Calculated properties

Calculations on SbSe2 (space group C2/m) (-2% biaxial strain in the (001) plane) with HSE06+D3 yield a calculated direct band gap of 1.460 eV, an elastic strain energy of 6.079 meV atom⁻¹ and an avg. in-plane stress (+ = tension) of -1.714 GPa. Calculations on tetragonal CdPb₄S₅ (space group I4/mmm) (+1% uniaxial deformation along [100]) with GW (G0W0 from HSE06) yield a calculated direct band gap of 1.413 eV. Calculations on CS2 (space group P42/mnm) (+2.25% biaxial strain in the (001) plane) with r²SCAN+D3(BJ) yield a calculated direct band gap of 3.269 eV. With B1WC, we obtain for tetragonal In₃Ga₂P₄As (space group I4̄m2) (under 1.5 GPa) a calculated direct band gap of 1.494 eV.